Compound	Space group	System	Functional	Remark	V/N [Å^3/atom]
rhombohedral Mo2V3	R-3m, rhombohedral	-2.25% [0001] uniaxial strain	TM	doubtful: the cell isn't fully relaxed	14
monoclinic CuKMgSe2	P2/c, monoclinic	-	PET-OMat-S (machine-learned potential)	-	27